DFT results

Ti$_3$GeO$_8$ [C222, #21] was studied in r2SCAN, where its electronic permittivity equals 5.42, its ionic permittivity equals 22.3, its refractive index equals 2.33, its birefringence equals 0.021, its reflectance below the gap equals 0.159 and its electronic polarisability equals 19.1 Å³ per formula unit.
Within HSE06, La2Cu2O2TeS [P4mm] is found to have an electronic permittivity of 6.63, a refractive index of 2.57, a birefringence of 0.179, a reflectance below the gap of 0.194 and an electronic polarisability of 23.3 Å³ per formula unit.
Within r2SCAN, CaYGa$_3$O$_7$ [Cmm2, #35] (remark: has imaginary modes) is found to have an electronic permittivity of 3.41, a refractive index of 1.85, a birefringence of 0.033, a reflectance below the gap of 0.088, an electronic polarisability of 16.9 Å³ per formula unit and a highest polar longitudinal frequency of 819 cm-1.
Within HSE06, La$_3$AgSnSe$_7$ [P6$_3$, #173] is found to have an electronic permittivity of 7.69, a refractive index of 2.77, a birefringence of 0.003, a reflectance below the gap of 0.221 and an electronic polarisability of 52.5 Å³ per formula unit.
MgHgSe2 [I-42d] was studied in r2SCAN and r2SCAN+rVV10, where its electronic permittivity equals 6.49, its ionic permittivity equals 6.23, its refractive index equals 2.55, its birefringence equals 0.018, its reflectance below the gap equals 0.190 and its electronic polarisability equals 16.9 Å³ per formula unit.
Within HSE06, beta-SnF$_2$ [P2$_1$2$_1$2$_1$, #19] is found to have an electronic permittivity of 3.14, a refractive index of 1.77, a birefringence of 0.020, a reflectance below the gap of 0.077 and an electronic polarisability of 5.44 Å³ per formula unit.
Within r2SCAN and HSE06, CuAl2Si2O7F2 [Pnma] is found to have an electronic permittivity of 2.66, an ionic permittivity of 3.16, a refractive index of 1.63, a birefringence of 0.060, a reflectance below the gap of 0.058 and an electronic polarisability of 12.6 Å³ per formula unit.
Within r2SCAN and r2SCAN+rVV10, C$_{10}$H$_{26}$O$_6$P$_2$Sn [P$\bar{1}$, #2] is found to have an electronic permittivity of 2.49, an ionic permittivity of 1.14, a refractive index of 1.58, a birefringence of 0.047, a reflectance below the gap of 0.050 and an electronic polarisability of 32.1 Å³ per formula unit.
Within r2SCAN, CaAl2O4 [P21/c] is found to have an electronic permittivity of 2.81, an ionic permittivity of 6.59, a refractive index of 1.68, a birefringence of 0.026, a reflectance below the gap of 0.064 and an electronic polarisability of 7.86 Å³ per formula unit. Experiment gives CaAl2O4 (P21/c) a refractive index of 1.643 (at 589 nm, single value) and a size of the birefringence of 0.02 (single crystal, at 589 nm).
perovskite NaUO$_3$ was studied in HSE06, where its electronic permittivity equals 4.15, its refractive index equals 2.04, its birefringence equals 0.014, its reflectance below the gap equals 0.116 and its electronic polarisability equals 8.63 Å³ per formula unit.
Within r2SCAN, KBi$_2$CuS$_4$ [Cmc2$_1$, #36] is found to have an electronic permittivity of 9.91, an ionic permittivity of 84.3, a refractive index of 3.15, a birefringence of 0.378, a reflectance below the gap of 0.268 and an electronic polarisability of 35.6 Å³ per formula unit.
Within HSE06, α-Zn$_3$(PO$_4$)$_2$ [C2/c, #15] is found to have an electronic permittivity of 2.60, a refractive index of 1.61, a birefringence of 0.020, a reflectance below the gap of 0.055 and an electronic polarisability of 13.9 Å³ per formula unit.
Within HSE06, Nb$_3$O$_5$ [Cc, #9] is found to have an electronic permittivity of 12.4, a refractive index of 3.52, a birefringence of 0.922, a reflectance below the gap of 0.311 and an electronic polarisability of 17.9 Å³ per formula unit.
K$_3$Sb(NO$_3$)$_3$F$_3$ [Cmc2$_1$, #36] was studied in HSE06, where its electronic permittivity equals 2.28, its refractive index equals 1.51, its birefringence equals 0.105, its reflectance below the gap equals 0.041 and its electronic polarisability equals 20.3 Å³ per formula unit.
BaAg2S2 [I41/amd] was studied in HSE06, where its electronic permittivity equals 5.17, its refractive index equals 2.27, its birefringence equals 0.033, its reflectance below the gap equals 0.151 and its electronic polarisability equals 18.1 Å³ per formula unit.
Within r2SCAN and r2SCAN+rVV10, Ba$_2$SmInSe$_5$ [Cmc2$_1$, #36] is found to have an electronic permittivity of 6.21, an ionic permittivity of 7.19, a refractive index of 2.49, a birefringence of 0.099, a reflectance below the gap of 0.182 and an electronic polarisability of 41.0 Å³ per formula unit.